{"formula": "near-interface V_O–H defect in the m-HfO2(001)/a-SiO2 stack", "case": "at a depth of 0.6 Å in amorphous SiO2 from interface 1", "xc": "TASK", "remark": "one site in one model; a metastable level in HSE06; the passivant doesn't stay bonded at the defect; a nearby site is lower; a lower state of another sort isn't counted; includes a wider rearrangement of the stack; the same calculation in HSE06 missed its lab check", "transition level above valence band of monoclinic HfO2 (+3/+2) [eV]": 3.78}
{"formula": "monoclinic ZrO2", "sg": "P21/c", "case": "Cl on O's site next to F on O's site, charge -1, spin 1/2, on the O site with 3 Zr at a mean 2.09 Å and the O site with 3 Zr at a mean 2.09 Å, about C1 symmetry, nucleus: Zr with 5 O at 2.11 to 2.27 Å, 1 F at 2.35 Å and 1 Cl at 2.41 Å, 4.52 Å from the atom with the most spin", "xc": "PBEsol on HSE06 geometries", "remark": "this charge is never the stable one", "net spin on the atom (in its Voronoi cell) [electrons]": 0.005}
{"formula": "amorphous GeSe2", "case": "reaction Ge-Se + HBr → Ge-Br + H-Se of one molecule with one Ge-Se bond, at one 2.5 Å bond picked for a low transition state, with the attacked Ge bonded to 3 Se, and the leaving Se to 2 Ge at an angle of 93° to the bond", "xc": "r2SCAN+rVV10", "remark": "this method missed its lab check on reaction energies; a learned potential made the glass", "free energy of reaction (each gas at 1 bar, 25 °C) [eV]": 0.29, "free energy of reaction (each gas at 1 bar, 400 °C) [eV]": 0.84, "free energy of reaction (each gas at 1 bar, 900 °C) [eV]": 1.52}
{"formula": "reaction Al(CH3CH(CH2)CH3)Cl2* → Al(CH3CH(CH2)CH3)Cl* + Cl* on Al/Cu-terminated η2-CuAl(001) (axes b < c < a)", "xc": "optB88-vdW//rev-vdW-DF2", "remark": "the same calculation in rev-vdW-DF2 missed its lab check", "activation barrier from the adsorbed reactant [eV]": 0.58, "energy of the transition state relative to the gas-phase reactant [eV]": -1.76}